According to DFT-r2SCAN, a dilute N-on-B substitution in Co2B (dicobalt boride) in I4/mcm, No. 140 (remark: with a chemical potential of -0.57 eV for the replaced atom) has a solution energy E_sol (elemental solute reference) of 2.20 eV.
According to r²SCAN+rVV10, a single titanium impurity atom in rhombohedral antimony (remark: it replaces Sb) has a solution energy E_sol (elemental solute reference) of 0.68 eV, an enthalpy of dissolution per solute atom at saturation of 2.03 eV, a ΔV of -16.3 Å³ per solute atom and an impurity moment μ_imp of 1.2 μB.
At the DFT-r2SCAN level, a dilute Zn solute in Ti4C3N in Pm-3m (remark: it replaces N; with a chemical potential of -3.18 eV for the replaced atom) shows a solution energy E_sol (elemental solute reference) of 3.04 eV.
According to DFT-r2SCAN, a dilute C-on-Ge substitution in TiSi2-type titanium digermanide (remark: with a chemical potential of 0.0 eV for the replaced atom) has a solution energy E_sol (elemental solute reference) of 3.18 eV.
At the DFT-r2SCAN level, a dilute Hf solute on Ta's site in Ta2N in P-31m (remark: with a chemical potential of -0.39 eV for the replaced atom) shows a solution energy E_sol (elemental solute reference) of -1.07 eV.
At the DFT-r2SCAN level, a single silver impurity atom in Cu3Au-type Ni3Pt (remark: it replaces Pt; with a chemical potential of -0.36 eV for the replaced atom) shows a solution energy E_sol (elemental solute reference) of 0.83 eV.
At the DFT-r2SCAN level, a single arsenic impurity atom in orthorhombic perovskite calcium ruthenium trioxide (remark: it replaces Ru; with a chemical potential of -1.4 eV for the replaced atom) shows a solution energy E_sol (elemental solute reference) of -1.54 eV.
At the DFT-r2SCAN level, a single tellurium impurity atom in Pt2Si (diplatinum silicide) in I4/mmm, No. 139 (remark: it replaces Si; with a chemical potential of -1.88 eV for the replaced atom) shows a solution energy E_sol (elemental solute reference) of 1.40 eV.